Simulation summary

Within PBE, a Pt2GeSi(010) slab (space group Pmc21) (6.0-Å-thick slab) (remark: doubtful: it includes the strain energy of another functional's geometry) is found to have a γ_surf of 1.69 J/m².
Within MACE-MPA-0 (machine-learned potential), the (010) surface of MgZn3O4 (space group Cm) (4.9 Å film) is found to have a γ_surf of 1.07 J/m².
Within PBEsol, an O3-type sodium thiochromite(11-20) slab (space group R-3m) (3.5-Å-thick slab) is found to have a γ_surf of 0.61 J/m².
a CuPt-type InGaAs2(11-20) slab (6.2-Å-thick slab) was studied in PBE (remark: doubtful: it includes the strain energy of another functional's geometry), where its γ_surf equals 0.48 J/m².
Within PBE, a CoAg(11-20) slab (space group P-6m2) (6.8-Å-thick slab) is found to have a γ_surf of 1.00 J/m².
a rutile hafnium(IV) oxide(001) slab (space group P42/mnm) (8.1-Å-thick slab) was studied in SevenNet-0 (machine-learned potential), where its γ_surf equals 1.94 J/m².
The (100) surface of MoP2 (space group C2/m) (7.4 Å film) was studied in r2SCAN (remark: doubtful: it includes the strain energy of another functional's geometry), where its γ_surf equals 1.57 J/m².
a Fe2Co3(001) slab (space group I4/mmm) (14.2-Å-thick slab) was studied in PBE, where its γ_surf equals 2.34 J/m².
Within SevenNet-0 (machine-learned potential), an InGaP2(11-20) slab (space group R-3m) (5.6-Å-thick slab) is found to have a γ_surf of 0.65 J/m².
Within PBEsol, the (010) surface of CuAuTe (space group Cmcm) (17.7 Å film) is found to have a γ_surf of 0.28 J/m².
The (001) face of RuO2 (ruthenia) (space group P42/mnm) (15.5-Å-thick slab) was studied in SevenNet-l3i5 (machine-learned potential), where its γ_surf equals 2.02 J/m².
Within MEAM (force field), a bcc elemental iron(110) slab (space group Im-3m) (6.0-Å-thick slab) is found to have a γ_surf of 2.35 J/m². When Fe (Im-3m) is measured, the mean surface energy is 2.1 J/m² (generally measured just below the melting point).
Within PW91, the (101) face of CuO (copper monoxide) (space group P42/mmc) (10.2-Å-thick slab) (remark: doubtful: it includes the strain energy of another functional's geometry) is found to have a γ_surf of 0.62 J/m².
The (0001) surface of ω-Zr (space group P6/mmm) (8.4 Å film) was studied in PET-MAD-S 1.6 (machine-learned potential), where its γ_surf equals 2.25 J/m². In the lab, Zr (α (hcp), P63/mmc) shows a mean surface energy of 1.9 J/m².
a gamma-YPS(010) slab (5.4-Å-thick slab) was studied in PBEsol, where its γ_surf equals 1.14 J/m².
The (110) surface of rutile SnO2 (space group P42/mnm) (10.2 Å film) was studied in SevenNet-l3i5 (machine-learned potential), where its γ_surf equals 1.05 J/m².
a NaCuCl2(11-20) slab (space group P3m1) (8.1-Å-thick slab) was studied in PET-OMAD-S+D3(BJ) (machine-learned potential), where its γ_surf equals 0.22 J/m².
Within PBE, the (100) surface of InBi (space group P4/nmm) (7.3 Å film) (remark: doubtful: it includes the strain energy of another functional's geometry) is found to have a γ_surf of 0.32 J/m².
a cubic tantalum(IV) carbide(001) slab (4.4-Å-thick slab) was studied in MS2 (remark: doubtful: it includes the strain energy of another functional's geometry), where its γ_surf equals 1.97 J/m². As measured, TaC (phase not stated) has a mean surface energy of 1.29 J/m² (1373 K).
a NiAs-type chromium monoantimonide(11-20) slab (space group P63/mmc) (8.0-Å-thick slab) was studied in PBEsol (remark: doubtful: it includes the strain energy of another functional's geometry), where its γ_surf equals 1.21 J/m².
Within PBEsol, a MnFe3(11-20) slab (space group R-3m) (7.2-Å-thick slab) (remark: doubtful) is found to have a γ_surf of 3.52 J/m².
a B2 muriate of potash(110) slab (13.6-Å-thick slab) was studied in PBE+D4, where its γ_surf equals 0.27 J/m². In experiments on KCl (Fm-3m), the surface energy is 0.11 J/m² (298 K).
a MgAgN(010) slab (space group Pnma) (7.1-Å-thick slab) was studied in PBEsol, where its γ_surf equals 1.22 J/m².
Within MACE-MPA-0 (machine-learned potential), the (010) face of ScTaO4 (scandium orthotantalate) (space group P-1) (10.2-Å-thick slab) is found to have a γ_surf of 1.63 J/m².
Within r2SCAN, the (10-10) face of NbC (columbium carbide) (space group P63/mmc) (10.8-Å-thick slab) is found to have a γ_surf of 2.63 J/m². In the lab, NbC (Fm-3m) shows a mean surface energy of 2.35 J/m².
Within PBE+D3(BJ), the (110) surface of zinc-blende AlP (space group F-43m) (13.5 Å film) (remark: doubtful: it includes the strain energy of another functional's geometry) is found to have a γ_surf of 1.16 J/m².
The (001) surface of TaW2 (space group Fmmm) (6.7 Å film) was studied in PBEsol, where its γ_surf equals 3.62 J/m².
a TaVO5(010) slab (space group P21/m) (5.6-Å-thick slab) was studied in r2SCAN+rVV10 (remark: doubtful: it includes the strain energy of another functional's geometry), where its γ_surf equals 0.75 J/m².
a VWCN(11-20) slab (space group R3m) (4.5-Å-thick slab) was studied in MACE-MPA-0 (machine-learned potential), where its γ_surf equals 2.24 J/m².
Within PET-OMAD-S (machine-learned potential), the (10-10) surface of MoSiC2 (space group P63mc) (8.0 Å film) is found to have a γ_surf of 1.72 J/m².
Within PBEsol, the (010) surface of Ta2O5 (space group Cmmm) (6.5 Å film) is found to have a γ_surf of 0.77 J/m².
a zincblende aluminium nitride(110) slab (7.8-Å-thick slab) was studied in LAK (remark: doubtful: it includes the strain energy of another functional's geometry), where its γ_surf equals 2.49 J/m².